Crystal & Case & Functional & Result \\
\hline
Si(110) surface with each topmost Si atom bonded to one H atom & etch step (*Si)SiF3 + HF(g) + NH3(g) → *SiH + NH3(g) + SiF4(g) (HF breaking the last Si-Si back bond, with NH3 as the proton's relay; once the site has reacted with 2 HF), periodic slab with a lateral area of 1.25 nm² & r2SCAN+rVV10 & zero-point correction to the activation barrier (from an intermediate) -0.02 eV; zero-point correction to the transition-state energy (relative to the separated reactants) 0.14 eV; zero-point correction to the co-adsorption energy of both molecules before reaction 0.15 eV \\
(101) face of low cristobalite (SiO$_{2}$) bearing 4.9 F atoms per nm² & etch step (*O)2SiF2 + HF(g) + HF(g) → (*O)SiF3 + *OH + HF(g) (HF breaking the Si-O back bond, with a second HF as the proton's relay; once the site has reacted with 1 HF), periodic slab with a lateral area of 1.63 nm² & r2SCAN+rVV10 & zero-point correction to the activation barrier (from the adsorbed state) -0.06 eV; zero-point correction to the transition-state energy (relative to the separated reactants) 0.08 eV; zero-point correction to the co-adsorption energy of both molecules before reaction 0.14 eV; zero-point correction to the reaction energy (from the separated reactants to the separated products) 0.10 eV \\
α phase of the clean GaAs(001)-c(4×4) surface & reaction CBr4(g) → CBr3* + Br* (dissociative adsorption; CBr3 goes to the As atom and Br to the Ga atom) at the two atoms of one dimer (bare Ga and bare As), site: central dimer of a block, cell area: 1.28 nm² & r2SCAN+rVV10 & zero-point correction to the activation barrier (from the adsorbed state) -0.02 eV; zero-point correction to the transition-state energy (relative to the separated reactants) -0.01 eV; zero-point correction to the adsorption energy before reaction 0.00 eV; zero-point correction to the reaction energy (from the separated reactants to the product) 0.01 eV \\
clean Si(001)-2x1 & reaction SiH3CH3(g) → SiH2CH3* + H* (dissociative adsorption; SiH2CH3 goes to the C atom and H to the Si atom) at the two atoms of one dimer (bare Si and bare C), 2.36 nm² slab cell & r2SCAN+rVV10 & zero-point correction to the activation barrier (from the adsorbed state) 0.00 eV; zero-point correction to the transition-state energy (relative to the separated reactants) 0.03 eV; zero-point correction to the adsorption energy before reaction 0.03 eV; zero-point correction to the reaction energy (from the separated reactants to the product) 0.06 eV \\
Si(001)-(2×1)-H surface, one Ge atom located just below the surface reaction site & reaction GeH4(g) + H* → GeH3* + H2(g) (exchange with a surface group; the molecule's Ge atom gives one of its own H atoms to the leaving group, and takes the surface's) at a surface Si atom, 2.36 nm² slab cell & r2SCAN+rVV10 & zero-point correction to the activation barrier (from the adsorbed state) -0.12 eV; zero-point correction to the transition-state energy (relative to the separated reactants) -0.09 eV; zero-point correction to the adsorption energy before reaction 0.03 eV; zero-point correction to the reaction energy (from the separated reactants to the separated products) -0.11 eV \\